First-principles data

[GGA-PBEsol] PbSi5 in C2/m, +2.4% biaxial strain in the (001) plane: lowest zone-center optical phonon frequency (negative if imaginary) = 36.65 cm^-1
[r²SCAN] CsRb3Na2P2 in P3m1: highest Γ-point phonon frequency of the simulation cell = 176.5 cm^-1, enthalpy of mixing ΔH_mix from the P63/mmc end members Rb2NaP and Cs2NaP = 3.812 meV atom⁻¹
[GGA-PBEsol] Pd2Tl3 in P-3m1: elastic stiffness constant C33 = 153.8 GPa, elastic stiffness constant C44 = 27.51 GPa, Voigt-Reuss-Hill Poisson ratio ν_VRH = 0.363, polycrystalline P-wave velocity = 3.019 km/s, polycrystalline shear wave velocity = 1.401 km/s, elastic-constant Debye temperature T_D = 168.9 K
[GGA-PBEsol] ZrGe2O6 in P-31m, +6.75% shear strain between [11-20] and [0001]: static k value = 27.0